formula; case; method; remark; result
bare TiN(100) slab; "Mo(CO)6 adsorbed on a full inhibitor layer of hexanethiol (bound by HexSH → C6H13S* + ½ H2; 5.6 per nm²), simulation cell cross-section 1.78 nm²"; transition-state theory on optB88-vdW//r2SCAN+rVV10; "not checked against measurements; its electronic state is in doubt; with estimated vibrations"; log10 of the first-order rate constant for molecular desorption in s⁻¹ at 150 °C 12.7
(101) face of α-cristobalite (SiO2) bearing 4.9 OCH3 groups per square nanometer; tricarbonyl(trimethylenemethane)ruthenium adsorbed, simulation cell cross-section 1.63 nm²; transition-state theory on r2SCAN+rVV10; not checked against measurements; "activation energy of non-dissociative desorption at 250 °C (Arrhenius) 0.41 eV; log10 of the attempt frequency for molecular desorption in s⁻¹ at 250 °C 16.9; log10 of the first-order rate constant for molecular desorption in s⁻¹ at 150 °C 11.9; log10 of the first-order rate constant for molecular desorption in s⁻¹ at 250 °C 12.9"
chlorine-passivated Si0.5Ge0.5(100)-(2×1) surface with a single Cl on every dimer atom; reaction PH2(tBu) → PH(tBu)* + H* (PH2(tBu) = (tert-butyl)phosphine), simulation cell cross-section 1.22 nm²; HSE06-D3(BJ)//r2SCAN+rVV10; "not checked against measurements; one random arrangement of the alloy"; reaction energy from the separated reactants to the adsorbed products 0.11 eV
bare W(110); "reaction [C4H9S]* + AlMe3 → Me* + [C4H9S]AlMe2* (AlMe3 = trimethylaluminium) at a full inhibitor layer of butanethiol (bound by BuSH → C4H9S* + ½ H2; 6.1 per nm²), less one molecule per cell,, 1.48 nm² cell"; optB88-vdW//r2SCAN+rVV10; "not checked against measurements; the reference layer relaxed to a lower form"; reaction energy from the separated reactants to the adsorbed products -0.27 eV
amorphous HfO2 with 6.7 OH per nm²; "reaction O-H* + HfCp(OMe)3 → O-Hf(OMe)3* + CpH (HfCp(OMe)3 = (cyclopentadienyl)trimethoxohafnium) at a full inhibitor layer of aniline (bound by aniline + OH* → C6H6N* + H2O; 4.2 per nm²), less one molecule per cell,, 1.19 nm² cell, gas at 10 Pa"; transition-state theory on HSE06-D3(BJ)//r2SCAN+rVV10; "not checked against measurements; a higher saddle may lie on the way; one patch of a glass that a learned potential made; the top may be a constrained point on the way into the layer; with estimated vibrations"; log10(k/s⁻¹) from the adsorbed state at 250 °C -3.3
Ru (0001), bare; reaction Cu(hfac)2 → Cu(hfac)* + hfac* (Cu(hfac)2 = bis(hexafluoroacetylacetonato)copper), supercell area 1.57 nm², p_gas = 10 Pa; transition-state theory on r2SCAN+rVV10; "this method missed its lab check on sticking probabilities; a higher saddle may lie on the way; an unconfirmed saddle; crowded by its periodic images; the adsorbed molecule has a nearly broken bond; with estimated vibrations"; "log10 of the pre-exponential factor for the reaction from the adsorbed state in s⁻¹ at 250 °C 13.5; log10(k/s⁻¹) from the adsorbed state at 250 °C 4.4"
bare W-terminated (0001) surface of WC; "reaction [C6H5N]H* + Hf(NMe2)4 → [C6H5N]Hf(NMe2)3* + HNMe2 (Hf(NMe2)4 = tetrakis(dimethylamido)hafnium) at a full inhibitor layer of aniline (bound by aniline → C6H6N* + ½ H2; 3.4 per nm²), supercell area 0.88 nm², p_gas = 10 Pa"; transition-state theory on rev-vdW-DF2//r2SCAN+rVV10; "not checked against measurements; the layer has a lower form; with estimated vibrations"; "log10 of the reverse rate constant in s⁻¹ at 250 °C 4.3; Arrhenius activation energy of the gaseous product's desorption step, 250 °C 0.88 eV; log10 of the first-order rate constant for desorption of the gaseous product in s⁻¹ at 250 °C 10.0; log10 of the reactive sticking probability at 250 °C -5.2"
a-Si3N4 with 4.3 NH2/nm² and 4.3 NH/nm²; "reaction [C9H21NO3Si]H* + Ru(EtCp)2 → [C9H21NO3Si]Ru(EtCp)* + EtCpH (Ru(EtCp)2 = bis(ethylcyclopentadienyl)ruthenium) at a full inhibitor layer of (3-aminopropyl)triethoxysilane (bound by APTES → SiC9H22NO3* + H*; 1.7 per nm²), less one molecule per cell,, supercell area 1.16 nm², p_gas = 10 Pa"; transition-state theory on rev-vdW-DF2//r2SCAN+rVV10; "not checked against measurements; its edge-sharing tetrahedra may be unusually reactive; one patch of a glass that a learned potential made; the slab has a lower form; with estimated vibrations"; "log10(net TOF / s⁻¹) at 150 °C, without competing reactions -26.6; log10(net TOF / s⁻¹) at 250 °C, without competing reactions -21.8; log10(net TOF / s⁻¹) at 350 °C, without competing reactions -18.5"
bare Cu(110); "reaction [C4H9S]* + MoCl5 → Cl* + [C4H9S]MoCl4 at a full inhibitor layer of butanethiol (bound by BuSH → C4H9S* + ½ H2; 5.6 per nm²), less one molecule per cell,, 1.08 nm² cell, gas at 10 Pa"; transition-state theory on rev-vdW-DF2//r2SCAN+rVV10; "not checked against measurements; from a constrained structure, not a true saddle; the adsorbed precursor is ionized, so this holds only at about one per cell; the top may be a constrained point on the way into the layer; with estimated vibrations"; "log10(net TOF / s⁻¹) at 250 °C, without competing reactions 1.0; log10(net TOF / s⁻¹) at 400 °C, without competing reactions 3.3; log10(net TOF / s⁻¹) at 550 °C, without competing reactions 2.6"
a-WO3 with 4.1 OH/nm² (W native oxide model); "reaction Hf(NMe2)4 → HfC8H24N4(H2)* (in which the surface's O-H bond parts, with what it took from the surface in brackets; Hf(NMe2)4 = tetrakis(dimethylamido)hafnium) at a full inhibitor layer of butylphosphonic acid (bound by BuPO3H2 + OH* → PC4H10O3* + H2O; 1.4 per nm²), less one molecule per cell,, simulation cell cross-section 1.46 nm²"; r2SCAN+rVV10; "not checked against measurements; one patch of a glass that a learned potential made"; reaction energy from the separated reactants to the adsorbed products -4.31 eV
Cu2O(100) with 5.6 bridging OH per nm² (a model of copper's native oxide), carrying the product of Mo(cht)(CO)3 → Mo(cht)(CO)2* + CO; reaction Mo(cht)(CO)2* + H2 → MoH(CO)2(cht·H)*, supercell area 1.43 nm², p_gas = 10 Pa; transition-state theory on rev-vdW-DF2//r2SCAN+rVV10; "not checked against measurements; the product can fall back, so it assumes a further step that takes 1 s; the reference surface relaxed to a lower form; with estimated vibrations"; "log10(net TOF / s⁻¹) at 150 °C, without competing reactions -17.9; log10(net TOF / s⁻¹) at 250 °C, without competing reactions -16.4; log10(net TOF / s⁻¹) at 350 °C, without competing reactions -15.4; log10(net TOF / s⁻¹) at 450 °C, without competing reactions -14.7"
(0001) surface of wurtzite CoO bearing 5.7 bridging OH groups per square nanometre, representing cobalt native oxide; reaction O-H* + Mo(C6H6)2 → O-Mo(C6H6)(C6H6·H)*, simulation cell cross-section 1.40 nm²; optB88-vdW//r2SCAN+rVV10; "not checked against measurements; a structure isn't fully relaxed; this method nearly closes the oxide's gap"; reaction energy before product desorption, relative to the separated reactants, with the surface annealed -0.42 eV
Si(110):H (one H per topmost Si atom) versus amorphous SiO2, 4.1 OH/nm²; initial uptake of MoOCl4 with no inhibitor, under 10 Pa of precursor; transition-state theory on rev-vdW-DF2//r2SCAN+rVV10 (no better than guessing on published processes); "this method missed its lab check on sticking probabilities; first steps on ideal surfaces, not a film's selectivity; one patch of a glass that a learned potential made; the limits are for a further step that takes 1 s or no time; the slab has a lower form; this approach missed its lab check on selectivity; uptake on H-terminated Si(110) may be too low"; "lower bound on log10 of the H:Si(110)-to-SiO2 uptake rate ratio (250 °C) -8.8; lower bound on log10 of the H:Si(110)-to-SiO2 uptake rate ratio (400 °C) -6.1; lower bound on log10 of the H:Si(110)-to-SiO2 uptake rate ratio (550 °C) -4.4; upper limit of the uptake-rate contrast in decades, H-terminated Si(110) over SiO2, at 250 °C -5.4; upper limit of the uptake-rate contrast in decades, H-terminated Si(110) over SiO2, at 400 °C -3.5; upper limit of the uptake-rate contrast in decades, H-terminated Si(110) over SiO2, at 550 °C -2.2"
Co (0001), bare; reaction Ru(PhEt)(Et-chd) → Ru(PhEt)* + Et-chd* (Ru(PhEt)(Et-chd) = (1-ethyl-1,4-cyclohexadiene)(ethylbenzene)ruthenium), simulation cell cross-section 1.47 nm²; optB88-vdW//r2SCAN+rVV10; "r2SCAN+rVV10 missed its lab check on barriers; from a constrained structure, not a true saddle; the adsorbed molecule has a nearly broken bond"; reaction barrier from the adsorbed state 0.86 eV
Ge(100) (2×1) reconstructed surface with every dimer atom capped by one H; reaction MoF6 → MoF5* + F*, simulation cell cross-section 1.28 nm²; HSE06-D3(BJ)//r2SCAN+rVV10; "r2SCAN+rVV10 missed its lab check on barriers; a structure isn't fully relaxed; its electronic state is in doubt"; apparent barrier (transition state vs. separated reactants) 0.73 eV
bare TaN(100), cubic phase, distorted; reaction HfCpCl3 → Hf(C5H5)Cl2* + Cl* (HfCpCl3 = trichloro(cyclopentadienyl)hafnium), simulation cell cross-section 1.54 nm²; r2SCAN+rVV10; "a structure isn't fully relaxed; the ideal slab's distortion is peculiar to this cell"; "Hf–Cl separation at the saddle point for the bond that breaks 3.71 Å; TS imaginary frequency (lower bound) 57 cm-1"
Si(100)-(2×1), with one H on each dimer atom; "reaction NiCp2 → NiC10H10* (in which the surface's Si-Si bond parts; NiCp2 = bis(cyclopentadienyl)nickel), 1.18 nm² cell"; HSE06-D3(BJ)//r2SCAN+rVV10; "r2SCAN+rVV10 missed its lab check on barriers; a spin crossing wasn't calculated; its electronic state is in doubt"; "reaction barrier from the adsorbed state 2.03 eV; apparent barrier (transition state vs. separated reactants) 1.43 eV"